Calculated properties

Ag9Ga2Sn (P-3m1) | optB86b-vdW (remark: doubtful: it includes the strain energy of another functional's geometry) | ΔE_mix vs. Pm-3m Ag3Ga and Pm-3m Ag3Sn 4.954 meV/atom